DFT results

compound & symmetry & case & theory & remark & result \\
\hline
rhombohedral CaScAu$_4$Al$_2$ intermetallic & R$\bar{3}$m, #166 & gallium-for-aluminum substitution, 1/8 substitution & PBEsol & - & electronic DOS in a window of about ±0.4 eV centered on the Fermi energy 0.398 states/eV per atom \\
monoclinic AuCu$_2$NiSn$_2$ intermetallic & C2/m, #12 & (100)-oriented surface, slab thickness = 19.5 Å & vdW-DF2 & - & electronic DOS in a window of about ±0.2 eV centered on the Fermi energy 0.411 states/eV per atom \\
Y5S6 & C2/m & neutral Y vacancy (site 3 of 3), 33-atom cell, S-rich & r²SCAN+SOC & doubtful: it includes the strain energy of another functional's geometry & defect formation enthalpy ΔH$_f$ -3.11 eV \\
tetragonal Ti$_2$Fe intermetallic & I4/mmm, #139 & (110)-oriented surface, slab thickness = 10.4 Å & HSE12 & doubtful: it includes the strain energy of another functional's geometry & γ$_{surf}$ 2.44 J/m² \\
orthorhombic Ta$_2$Pd intermetallic & Fmmm, #69 & - & HSE06 & - & electronic DOS in a window of about ±0.4 eV centered on the Fermi energy 0.649 states/eV per atom \\
orthorhombic Ca$_6$Zn$_5$Ga intermetallic & Cmmm, #65 & (010)-oriented surface, slab thickness = 7.6 Å & r2SCAN & - & electron work function 3.10 eV \\
trigonal tantalum platinum selenide (TaPt$_2$Se$_6$) & P$\bar{3}$m1, #164 & vanadium-for-tantalum substitution, 1/4 substitution & HSE06+D3(BJ) & - & maximum local spin moment 2.466 Bohr magnetons \\
monoclinic InAl$_4$As$_3$Sb$_2$ & C2, #5 & (100)-oriented surface, slab thickness = 4.7 Å & r2SCAN & - & CBM depth below vacuum 4.75 eV \\
Ga6PAs5 & C2 & - & HSE12 & - & computed energy band gap 1.79 eV \\
Ca5VO6 & C2/m & - & HSE06 & not the ground state & lattice parameter a 5.771 Å; lattice parameter b 9.995 Å; c-axis lattice parameter 5.762 Å \\
tetragonal Pd$_2$CuAl$_3$ intermetallic & P4/mmm, #123 & - & PBEsol & - & atomic volume 13.8 Å3/atom \\
tetragonal copper zirconium sulfide (Cu$_4$ZrS$_4$) & I$\bar{4}$2m, #121 & (001)-oriented surface, slab thickness = 10.7 Å & MS0 & doubtful: it includes the strain energy of another functional's geometry & γ$_{surf}$ 0.16 J/m² \\
tetragonal niobium selenide (Nb$_5$Se$_4$) & I4/m, #87 & (101)-oriented surface, slab thickness = 9.7 Å & r2SCAN & - & electron work function 3.81 eV \\
cubic VIr$_3$ intermetallic & Pm$\bar{3}$m, #221 & arsenic-for-iridium substitution, 16.7% As doping & r2SCAN & - & electronic DOS in a window of about ±0.4 eV centered on the Fermi energy 0.649 states/eV per atom; spin polarization ratio near the Fermi energy 45.64 %; M$_{tot}$ per cell 1.838 Bohr magnetons; maximum local spin moment 0.998 Bohr magnetons \\
tetragonal BaCa$_2$Mg intermetallic & P4/mmm, #123 & - & r2SCAN & - & electronic DOS in a window of about ±0.2 eV centered on the Fermi energy 1.213 states/eV per atom; Fermi-surface average of v$_F$ 2.854 10⁵ m/s \\
monoclinic Sr$_3$Zn$_3$Cd$_2$InGa$_6$ & C2, #5 & - & PBEsol & - & electronic DOS in a window of about ±0.4 eV centered on the Fermi energy 0.332 states/eV per atom \\